DFT results

Q: What does B3LYP-D4/C-PCM with 12 explicit outer waters give for [Ba(C2H6O7P2)(H2O)7] in water (tricapped trigonal prismatic, singlet, ligand bound by 2 phosphoryl O, protonated at alcohol O and phosphoryl O ×2; ligand, in any protonation state: 1-hydroxyethane-1,1-diphosphonate)?
A: The average distance from barium to the bound phosphoryl oxygen is 2.756 Å, the mean Ba–O(H2O) bond length is 2.919 Å, the number of H-bonds donated by the solute to the outer waters is 10 and the total number of HBs accepted from the outer solvating waters is 10.